Calculated properties

Calculations on gaseous PF5 (name: phosphorus pentafluoride) with G0W0@ωB97X-D3(BJ)//ωB97X-D3(BJ) (remark: not checked against measurements) yield a BE of occupied level 8 (levels counted from the highest, degeneracies grouped) of 21.0 eV, a BE of occupied level 9 (levels counted from the highest, degeneracies grouped) of 24.1 eV, a BE of occupied level 10 (levels counted from the highest, degeneracies grouped) of 38.2 eV, a BE of occupied level 11 (levels counted from the highest, degeneracies grouped) of 38.9 eV and a BE of occupied level 12 (levels counted from the highest, degeneracies grouped) of 39.9 eV. Calculations on gaseous MgH(iPr) (name: hydrido(isopropyl)magnesium) with G0W0@ωB97X-D3(BJ)//ωB97X-D3(BJ) (remark: not checked against measurements) yield a BE of occupied level 8 (levels counted from the highest, degeneracies grouped) of 15.1 eV, a BE of occupied level 9 (levels counted from the highest, degeneracies grouped) of 18.5 eV, a BE of occupied level 10 (levels counted from the highest, degeneracies grouped) of 22.0 eV and a BE of occupied level 11 (levels counted from the highest, degeneracies grouped) of 24.2 eV. With G0W0@ωB97X-D3(BJ)//ωB97X-D3(BJ), we obtain for gaseous AlMeF2 (name: difluoro(methyl)aluminium) (remark: not checked against measurements) a BE of occupied level 8 (levels counted from the highest, degeneracies grouped) of 22.9 eV and a BE of occupied level 9 (levels counted from the highest, degeneracies grouped) of 36.3 eV. With G0W0@ωB97X-D3(BJ)//ωB97X-D3(BJ), we obtain for gaseous MgEt(NH2) (name: amido(ethyl)magnesium) (remark: not checked against measurements) a BE of occupied level 8 (levels counted from the highest, degeneracies grouped) of 15.1 eV, a BE of occupied level 9 (levels counted from the highest, degeneracies grouped) of 19.5 eV, a BE of occupied level 10 (levels counted from the highest, degeneracies grouped) of 23.4 eV and a BE of occupied level 11 (levels counted from the highest, degeneracies grouped) of 24.9 eV.